When Ge₂Au₂Te₅ (No. 164) is calculated with PBEsol, the volume is 25 Å³/atom. We ran PBE on CsCrP₂Te₇ (No. 5) (ε_[100] = -1%, uniaxial) and found that its largest spin moment on one atom is 2.844 μB, its energy relative to the unstrained cell is 0.362 meV/atom and its uniaxial stress, positive in tension is -0.283 GPa. When Ti4HfCN4 (R3m) is calculated with MACE-MPA-0 (machine-learned potential), the formation energy is -1.6 eV/atom. When TlPbI₂Br (No. 123) is calculated with PBEsol, the lattice constant a is 6.215 Å, the lattice constant c is 5.762 Å, the density is 5.560 g/cm³, the mean distance to the nearest neighbour is 3.243 Å, the shortest distance from I to its first shell of neighbours is 3.107 Å and the longest distance from I to its first shell of neighbours is 3.107 Å. When SnMoSe₄ (No. 187) is calculated with LDA, the density of states within about 0.2 eV of the Fermi level is 0.323 states/eV per atom. We ran PET-OMAD-S (machine-learned potential) on TiSi (Cmmm) (-3% biaxial strain in the (001) plane) and found that its energy relative to the unstrained cell is 20.53 meV/atom and its mean in-plane stress, positive in tension is -8.099 GPa. When ordered Ga₀.₈Al₀.₂P (No. 119) is calculated with PBE, the transverse speed of sound in a polycrystal is 3.705 km/s and the elastic Debye temperature is 444.0 K. When 4H-germanium is calculated with PBE, the bulk modulus is 60 GPa. Experiment gives Ge (phase not stated) a bulk modulus of 77 GPa (powder, from equation-of-state fit, energy-dispersive X-ray diffraction). We ran RPBE on GaNbCGe (No. 160) (remark: doubtful: it includes the strain energy of another functional's geometry) and found that its formation energy is 0.3 eV/atom. We ran SevenNet-0 (machine-learned potential) on Sc₅AlN₆ (No. 12) (-1% (001) biaxial strain) and found that its energy relative to the unstrained cell is 2.662 meV/atom and its mean in-plane stress, positive in tension is -3.945 GPa. We ran PBE on YTiFe₄ (No. 216) (remark: doubtful) and found that its magnetic moment is 1.0 μB/atom. When Zr₂InTe₃ (No. 164) is calculated with PBE, the formation energy is -0.6 eV/atom. We ran PBEsol on CoAg₂Cu (No. 10) (+1.6% (010) biaxial strain) (remark: doubtful) and found that its strain normal to the (010) plane is -1.177 %. When Cd₂AsCl (No. 156) (-3.6% (0001) biaxial strain) is calculated with PBE0, the calculated band gap is 0.0 eV. We ran MACE-MPA-0 (machine-learned potential) on Mg₂TiSiO₆ (No. 146) and found that its volume is 10 Å³/atom. We ran BLYP on GeSiN₂O (No. 9) (ε_[010] = +2%, uniaxial) and found that its electron effective mass is 0.50 m_e.